Within r2SCAN molecular dynamics, one impact of a neutral 25 eV Ar atom on F-terminated Si(100)-(2×1) (one F per dimer atom) (incident along the normal, aimed at a point 0.1 Å from the highest atom, which is F, on a line that passes 0.11 Å from F 1.5 Å above the top and 0.60 Å from Si at the top, slab at 0 K, depths below the host's highest atom, negative above it) (remark: one trajectory, not a mean) is found to have a depth of the projectile at t = 88.1 fs of -1.86 angstrom, a depth of the projectile at t = 129.5 fs of -1.54 angstrom, a depth of the projectile at t = 213.5 fs of -1.41 angstrom, a depth of the projectile at t = 294.3 fs of -2.07 angstrom, a depth of the projectile at t = 387.3 fs of -3.48 angstrom and a depth of the projectile at t = 441.3 fs of -4.54 angstrom.